Formula, Symmetry, System, Functional, Remark, Result
hydroxylated wurtzite ZnO(0001) (5.6 bridging OH/nm²), -, "surface Zn atom (bonded to 3 O, and to N of the adsorbate; 1.2 Å below the adsorbate-free surface's top heavy atom) beside intact adsorbed NH3, coverage 0.92 × 10¹⁴ cm⁻²", PBEsol ΔSCF on r²SCAN+rVV10 geometries, "the slab has an unscreened polarization field; the slab's own field lowers the top's lines by roughly 0.2 eV against the substrate's; its calibration, in a metal, may not carry over; a bond of the surface opens", "Zn 2p3/2 binding energy (referenced to the vacuum level of the adsorbate-free surface, calibrated to one measured line) 1024.48 eV"
hexagonal GaN, -, "As substituting for N next to Be substituting for Ga, charge +1, atom: Be with 3 N at 1.68 to 1.74 Å and 1 As at 2.21 Å, part of the defect", r2SCAN meta-GGA, -, ground-state Bader charge of Be 1.68 e
amorphous oxide of In and Ga in the atomic ratio 1:1, -, "O atom (bonded to 3 In; 3.13 Å from the defect) at an O vacancy (charge 0; the missing O was bonded to 2 In and 2 Ga; nearest metals In at 2.0 Å, Ga at 2.0 Å, Ga at 2.4 Å, In at 2.9 Å and In at 3.4 Å)", r2SCAN meta-GGA, such values missed their lab check; a learned potential made the glass, ¹⁷O quadrupole coupling constant (C_Q) 4.41 MHz; EFG asymmetry parameter η 0.67
TaB2, "P6/mmm, No. 191", "Cl at a vacancy trap on the B sublattice, nearest neighbors of Cl: 1 B", r2SCAN meta-GGA, "the real crystal is probably full of vacancies, unlike this ideal one", Bader charge on Cl -1.03 e; Bader atomic volume of chlorine 13.3 Å^3
clean (10-10) surface of AlN, -, "C atom (in C4H10Al; bonded to 2 H, C and Al) of reacted AlEt3 (split into C4H10Al (on Al and N) and C2H5 (on Al)), coverage 1.08 × 10¹⁴ cm⁻²", r²SCAN ΔSCF on r²SCAN+rVV10 geometries, not checked against measurements; other products may be lower, "carbon 1s core-electron binding energy shift (ΔCEBE) from C bonded to 2 H, C and Al in an isolated Al(C₂H₅)₃ molecule -0.31 eV; ΔBE_initial(C 1s) vs. C bonded to 2 H, C and Al in gaseous triethylaluminum 0.83 eV; final-state relaxation contribution to the C 1s XPS shift relative to C bonded to 2 H, C and Al in the gas-phase AlEt3 molecule -1.14 eV"
the gas-phase protolysis Rh(MeCp)(chd) + PH3 → Rh(PH2)(chd) + MeCpH, -, "MeCpH: 1-methylcyclopentadiene, chd: 1,3-cyclohexadiene", PBE0-D3(BJ)//ωB97X-D3(BJ), the same calculation in ωB97M-V missed its lab check on activation energies; the saddle lies below the separated products, enthalpic barrier at 298 K from infinitely separated reactants along the singlet reaction path 96.6 kJ mol⁻¹
amorphous oxide of Ga and Zn in the atomic ratio 1:5, -, "O atom (bonded to 1 Ga and 2 Zn; 3.17 Å from the defect) at an O vacancy holding two H (charge +2; as one H on metal and a hydroxyl; the missing O was bonded to 1 Ga and 3 Zn; nearest metals Ga at 1.8 Å, Zn at 1.9 Å, Zn at 2.5 Å, Ga at 3.2 Å and Zn at 3.2 Å)", r2SCAN meta-GGA, "not checked against measurements; a learned potential made the glass; without the cell's charged background, about 0.2 eV higher per unit of positive charge; with the core hole its sign may differ", initial-state O 1s core-level shift (CLS) from the mean O binding energy in the defect-free film -0.31 eV; initial-state chemical shift of the O 1s XPS binding energy from the same atom's defect-free value -0.23 eV
amorphous oxide of In and Ga in the atomic ratio 3:1, -, "In atom (bonded to 5 O at 2.05 to 2.21 Å), defect-free, melt-quenched sample 6", r²SCAN with semicore states, "such values missed their lab check, which had only other elements; a learned potential made the glass", nuclear quadrupole interaction constant C_Q(¹¹⁵In) 277 MHz
4H-SiC, -, "B substituting for C next to antisite Si on the C sublattice, 4H polytype, charge 0, spin 1/2, on the quasi-cubic site of C and the quasi-cubic site of C, about C1 symmetry, nucleus: Si with 4 Si at 2.16 to 2.20 Å, part of the defect, 2.95 Å from the atom with the most spin", PBEsol on HSE06 geometries, -, spin density integrated over the atom's Voronoi cell 0.164 electrons
NbSi2, P6222, "Ir migration by the vacancy mechanism, on Nb's site, paired with a vacancy of Nb, rich limits set by the pure elements or spontaneous vacancies, ignoring other compounds", r2SCAN meta-GGA, this method missed its lab check; an upper bound; diffusion in real samples may be far faster, activation energy for diffusion including vacancy formation in the niobium-rich limit 8.53 eV; activation energy for diffusion including vacancy formation in the silicon-rich limit 6.92 eV
N3≡Ga• dangling bond near the SiO2/Al0.25Ga0.75N polar-face interfaces, -, "0.6 Å into the Al0.25Ga0.75N from interface 1, the metal face, (0001), of Al0.25Ga0.75N against SiO2, total charge 0, reaction: Ga• + HF → Ga-F + H", r2SCAN meta-GGA, one path at one site in one model; not checked against measurements, asymptotic reaction energy (separated reactants to separated products) 0.50 eV
H-Si(110) surface with each top Si atom singly terminated, -, "etch step (*Si)(*SiH)2Si• + SF4(g) → (*Si)(*SiH)2SiF + SF3(g) (the dangling bond taking F from SF4), simulation cell of 1.25 nm²", RPBE//r²SCAN+rVV10, not checked against measurements; a structure isn't fully relaxed, ΣE(isolated products) − ΣE(isolated reactants) -1.73 eV; desorption energy of the gas-phase product -0.07 eV
amorphous In-Ga-Zn oxide (In:Ga:Zn = 5:1:3), -, "Zn atom (neighbours O at 1.90, 1.97 and 1.99 Å; H at 1.66 Å; nearest metal Zn at 2.63 Å; 1.66 Å from the defect) at an O vacancy holding one H (charge +1; as H on metal; the missing O was bonded to 2 In and 2 Zn; nearest metals Zn at 1.8 Å, In at 2.2 Å, In at 2.2 Å, Zn at 2.9 Å and Zn at 3.5 Å)", LAK on r²SCAN geometries, such values missed their lab check; a learned potential made the glass, ⁶⁷Zn C_Q -16.7 MHz; EFG asymmetry parameter η 0.24
zinc blende GaN co-doped with 4.17% Mg and 2.08% Ta on the cation sites, -, "fully relaxed Ga45Mg2TaN48 supercell, one special quasi-random structure", DFT (PBEsol), not checked against measurements, energy relative to the wurtzite phase 22.7 meV per formula unit
monoclinic ZrO2, P21/c, "N on O's site next to Ta on Zr's site, charge +1, spin 1/2, on the O site with 3 Zr at a mean 2.09 Å, about C1 symmetry, nucleus: O with 1 Ta at 2.20 Å and 3 Zr at 2.20 to 2.30 Å, 2.84 Å from the atom with the most spin", r²SCAN on HSE06 geometries, this charge is never the stable one, ¹⁷O quadrupole coupling constant -1.74 MHz; spin density integrated over the atom's Voronoi cell 0.024 electrons
monoclinic HfO2, "P2_1/c, No. 14", "Lu substituting for Hf next to S substituting for O, O site (3 × Hf, 2.04–2.14 Å), q = -1", r2SCAN meta-GGA, -, "Bader charge of one O atom 3.0 Å from the defect center -1.29 e; Bader charge of one O atom 3.3 Å from the defect center -1.36 e; Bader charge of one O atom 3.4 Å from the defect center -1.37 e; O Bader charge averaged over 2 atoms located 3.5 Å from the center of the defect -1.35 e; Bader charge on a single O atom at 3.9 Å from the defect centre, the lower of 2 distinct values there -1.36 e; partial charge q from Bader analysis of one O atom 3.9 Å away from the defect center, the higher in signed value of 2 types there -1.30 e"